Calculated properties

* Ca3SbP (C2/m): r²SCAN+rVV10 computed min. direct gap (incl. SOC) 1.63 eV
* europium trihydroxide (P63/m): DFT-r2SCAN modulus of the hydrogen nuclear quadrupole coupling e²Qq/h 0.314 MHz, highest ν_NQR(H) 0.236 MHz
* La3Ir2Zn3 (Cmcm): DFT-r2SCAN electronic density of states N(EF) with SO coupling 0.69 per eV per atom, cohesion energy calculated with SO coupling 4.17 eV atom⁻¹
* CuFeS2 (I-42d): r²SCAN shifted to the HSE06 gap computed E_onset − Eg 0.13 eV, lowest photon energy with direct absorption coefficient α_dir ≥ 10 μm⁻¹ 1.94 eV, direct contribution to the absorption coefficient at 589 nm 43 per μm, ideal solar cell efficiency η (thickness L = 0.5 μm, direct absorption) 25.8 %
* MgCu8In3 (P3m1): DFT-r2SCAN Vzz(Mg) -0.52 ×10²¹ V/m², EFG asymmetry parameter η at the Mg site 0.00, modulus of the magnesium nuclear quadrupole coupling e²Qq/h 2.52 MHz, highest ν_NQR(Mg) 0.757 MHz
* TlNiF6 (P-1): r²SCAN+U total magnetic moment per atom 0.12 Bohr magnetons per atom
* LaNiSi (I41md): DFT-r2SCAN 3p orbital population per Si atom (occupied states) 3.1, occupied Si 3p band center relative to the Fermi level -2.40 eV
* BaPd3O4 (Pm-3n): DFT-r2SCAN real permittivity ε′ at 633 nm 2.4, ε″(633 nm) 7.2
* Hf2CTe (P63/mmc): DFT-r2SCAN 5d orbital population per Hf atom (occupied states) 3.0, 2p orbital population per C atom (occupied states) 3.4, occupied C 2p band center relative to the Fermi level -3.91 eV, 5s orbital population per Te atom (occupied states) 1.6, occupied Te 5s band center relative to the Fermi level -12.83 eV, 5p orbital population per Te atom (occupied states) 4.4
* Cs2Zr7CCl18 (R-3): DFT-HSE06 computed Eg 0.67 eV
* Mg5Ag12Al2 (C2/m): DFT-r2SCAN formation enthalpy -0.10 eV atom⁻¹
* CaZn2Al6 (P4/mmm): DFT-r2SCAN bulk modulus K 76 GPa